Computed values

- ordered MgSe0.5Te0.5 [I-42d], -0.75% biaxial strain in the (100) plane: HSE06 calculated smallest direct gap 3.228 eV